First-principles data

Crystal & Case & Theory & Remark & IP [eV] \\
\hline
VOBr & ultrathin sheet, -0.75% biaxial strain in its plane & r2SCAN & - & 5.5 \\
AsSc3SeTe5 & ultrathin sheet & LDA & doubtful & 5.3 \\
SnSSe & sheet, on the lattice of PtSSe & HSE06 & doubtful & 6.5 \\
BiSbTe3 & sheet, -3% biaxial strain in its plane & HSE06@PBE & - & 4.8 \\
MoSe2 & sheet & HSE06 & - & 5.7 \\
SnSe2 & ultrathin sheet & PBEsol & - & 6.1 \\
Pt2TiS2Se4 & ultrathin sheet, +2% uniaxial strain along a shortest lattice vector, other dimensions held & r2SCAN & doubtful & 5.9 \\
Sc2PCl2I & ultrathin sheet & PBEsol & - & 4.7 \\
PbO & sheet & HSE06 & - & 5.3 \\
Sn3Se4S2 & ultrathin sheet, -2% uniaxial strain in its plane, at right angles to a shortest lattice vector & PBEsol & - & 6.1 \\
ordered Hf0.5Ti0.5Se2 & ultrathin sheet, on the lattice of HfZrSe4 & LDA & - & 5.7 \\
InYTe2Cl2 & ultrathin sheet, +1.2% biaxial strain in its plane & PBEsol & doubtful & 5.8 \\
Sb2Te3 & ultrathin sheet & PBE+SOC & - & 5.0 \\
GeYSbTe4 & ultrathin sheet & LDA & doubtful & 6.3 \\
Nb2InScS4Se4 & ultrathin sheet & r2SCAN & doubtful & 5.7 \\
ordered GeS0.5Se0.5 & ultrathin sheet, +2% uniaxial strain in its plane, at right angles to a shortest lattice vector & LDA & - & 4.5 \\
GeSb2Te4 & ultrathin sheet & HSE06@PBE & doubtful & 4.6 \\
ordered W0.5Mo0.5Se2 & ultrathin sheet & PBE & - & 5.2 \\
ZrSSe & ultrathin sheet & MS2 & doubtful & 6.1 \\
ordered PbS0.5Se0.5 & ultrathin sheet & PBEsol & doubtful & 4.4 \\
PbS & ultrathin sheet & PBEsol & - & 4.4 \\
Sb2Se2Te & sheet, +0.8% biaxial strain in its plane & PBEsol & doubtful & 5.5 \\
ordered W0.5Mo0.5S2 & ultrathin sheet & r2SCAN & - & 6.0 \\
Hf3S4Se2 & ultrathin sheet, +0.5% uniaxial strain in its plane, at right angles to a shortest lattice vector & PBE0@PBE & - & 6.8 \\